CaGeN [P4/nmm], neutral Ca vacancy, 24-atom cell, from the pure elements / r²SCAN / formation energy E_f: 4.0 eV
Cu₂NiCo [R3m], v_Ni× center, vs. pure elements, 36 atoms/cell / SOGGA (remark: doubtful: it includes the strain energy of another functional's geometry) / formation energy E_f: 2.0 eV